Crystal	Symmetry	Case	Theory	Remark	Result
Na$_{3}$HF$_{2}$	C2/m, monoclinic	-	DFT-PBE	-	calculated band gap 4.22 eV
Ta$_{2}$MoRu$_{3}$Si$_{3}$	Amm2, orthorhombic	-	PET-OMAD-S (machine-learned potential)	-	bulk modulus 246 GPa
IrRh2Co9	P-62m	+1.5% biaxial strain in the (0001) plane	DFT-PBE	-	strain normal to the (0001) plane -0.913 %
LaAlTa$_{2}$S$_{8}$	Cm, monoclinic	(001) plane strained biaxially by -3%	HSE06@PBE	-	calculated smallest direct gap 1.951 eV
ordered In$_{1.5}$Al$_{0.5}$O$_{3}$	R3, rhombohedral	-	DFT-r2SCAN	-	calculated band gap 2.41 eV
cuprite (Cu$_{2}$O)	-	uniaxially strained by +3% along [111]	PBE+D3	-	energy relative to the unstrained cell 0.000 meV/atom
IrCo$_{3}$	Pm$\bar{3}$m, cubic	lattice fixed to that of TaCo$_{3}$	DFT-r2SCAN	doubtful	lowest optical phonon at the zone centre (negative if imaginary) 152.9 cm⁻¹
K$_{2}$PtSeS	Pmmm, orthorhombic	(001) plane strained biaxially by -0.8%	PBE0@PBE	-	calculated smallest direct gap 3.475 eV
ordered Ge$_{1.5}$Sn$_{1.5}$N$_{4}$	P$\bar{6}$, hexagonal	-	DFT-PBE	-	volume 14.7 Å³/atom
cubic Li3Bi	Fm-3m	-1.2% biaxial strain in the (001) plane	DFT-PBEsol	-	electron effective mass 0.35 m_e
Au$_{2}$SnBi	P$\bar{6}$m2, hexagonal	-	MACE-MPA-0 (machine-learned potential)	-	formation energy -0.12 eV/atom
RbInTe$_{2}$	I4/mcm, tetragonal	-	DFT-PBEsol	doubtful: it includes the strain energy of another functional's geometry	formation energy -0.67 eV/atom
NaBiSe$_{2}$	R3m, rhombohedral	-	DFT-PBE	-	electron effective mass 0.50 m_e
Ag$_{4}$PdNiSn$_{2}$	P$\bar{4}$m2, tetragonal	-	PET-OMat-S (machine-learned potential)	doubtful: it relaxed to a cell whose proportions differ from the given one's by over 8%	volume 17.8 Å³/atom
HgCdSeTe	R3m, rhombohedral	lattice fixed to that of HgZnSeTe	RPBE	doubtful	shear modulus (Hill average) 8.36 GPa; Young's modulus (Hill average) 23.83 GPa; elastic constant C11 69.92 GPa; elastic constant C12 48.24 GPa; elastic constant C13 42.59 GPa; elastic constant C33 73.50 GPa
alpha-SnO	-	(001) plane strained biaxially by +0.5%	PBEsol+D3(BJ)	-	density of states within about 0.2 eV of the Fermi level 0.033 states/eV per atom